Simulation summary

We ran HSE06 on Ba<sub>4</sub>GeP<sub>4</sub> (P-43n, No. 218) and found that its calculated smallest direct gap is 1.68 eV and its calculated band gap including spin-orbit coupling is 1.65 eV. We ran HSE06 on Ba<sub>2</sub>MgUS<sub>6</sub> (P2<sub>1</sub>/c, No. 14) and found that its calculated smallest direct gap is 2.13 eV, its calculated band gap including spin-orbit coupling is 1.82 eV and its calculated smallest direct gap including spin–orbit coupling (SOC) is 1.82 eV. When C<sub>6</sub>H<sub>10</sub>N<sub>4</sub>O<sub>6</sub> (C2/c, No. 15) is calculated with HSE06, the calculated smallest direct gap is 5.17 eV and the calculated band gap including spin-orbit coupling is 5.11 eV. When LiPu<sub>2</sub>Cl<sub>6</sub> (P2<sub>1</sub>/c, No. 14) is calculated with HSE06, the calculated smallest direct gap is 0.32 eV.